Crystal & Symmetry & Case & Method & Remark & Result \\
\hline
NbC & P63/mmc & at 10 GPa & r²SCAN & doubtful: it includes the strain energy of another functional's geometry & enthalpy relative to the zinc-blende phase -461.4 meV atom⁻¹ \\
Fe2CoPtNi4 & Pmm2 & +3% uniaxial strain along [010] & GGA-PBEsol & - & magnetic moment 1.28 μ_B/atom \\
TiSnSe4 & - & sheet, on the lattice of HfSnSe4 & vdW-DF2 & - & theoretical band gap 0.00 eV \\
MoS$_{2}$ & - & nanosheet, -1.2% biaxial strain in its plane & RPBE & - & theoretical band gap 1.75 eV \\